First-principles data

## HfZrO4 (space group #7), Sc substitutional on Hf paired with an Al substitutional on Hf, polar orthorhombic phase, Hf and Zr in alternate (001) planes, charge -1, spin 1/2, about C1 symmetry, nucleus: Zr with 7 O at 2.02 to 2.33 Å, 2.33 Å from the atom with the most spin
DD-PBE0 on HSE06 geometries results
remark: this charge is never the stable one
⁹¹Zr quadrupole coupling constant CQ: -45.0 MHz
local spin population from Voronoi analysis: -0.007 electrons

## monoclinic ZrO2 (space group P21/c), Ge on Zr's site next to Mg on Zr's site, charge -1, spin 1/2, about C1 symmetry, nucleus: Zr with 7 O at 2.04 to 2.29 Å, 6.69 Å from the atom with the most spin
r2SCAN on HSE06 geometries results
remark: this charge is never the stable one
⁹¹Zr quadrupole coupling constant CQ: -24.2 MHz
local spin population from Voronoi analysis: 0.001 electrons